crystal & symmetry & functional & ΔH_mix relative to YMn2Si2 (I4/mmm) and YMn2Sn2 (I4/mmm) [meV atom⁻¹] & Poisson's ratio (Hill) & polycrystalline longitudinal sound velocity [km s⁻¹] & polycrystalline shear wave velocity [km s⁻¹] & Debye temperature ΘD from the average sound velocity [K] \\
\hline
Y2Mn4SnSi3 & Amm2 & GGA-PBEsol & 27.02 & 0.298 & 5.782 & 3.099 & 406.7 \\